ωB97X-D3(BJ) run on gaseous Si(OMe)3, name: trimethoxosilicon finished: central atom–ligand distance d(Si–O) = 1.641 Å, O–Si–O valence angle = 108 degrees
B3LYP-D4/C-PCM run on intermediate in the aqueous cleavage of the Si-O bond of Si(NHSiH3)(OSiH3)(OH)-OSiH3 (a cluster model of silicon oxynitride) by OH⁻, 3 further explicit waters, etchant at 1 mol/L, associative path; at this point: adduct finished: Si–O distance to the leaving group = 1.788 Å